First-principles data

With PBE0, we obtain for a S_{Br} center in rhombohedral Cs2ClBr in R-3m (1 of 7 replaced) (remark: doubtful) a computed widest gap near the Fermi level of 2.751 eV.